MgIrZn (110) surface (I4mm, No. 107), 13.3 Å film; DFT (PBEsol); surface energy γ 1.62 J/m^2